Computed values

## trigonal MoReS2Te2 (space group P3m1, no. 156), (0001) in-plane biaxial strain of +0.8%
PBE+D3(BJ) results
volume per atom: 20 Å³ per atom

## orthorhombic ordered Mg0.25Hg0.5Zn0.25O (space group Pmmm, no. 47)
r²SCAN results
volume per atom: 13 Å³ per atom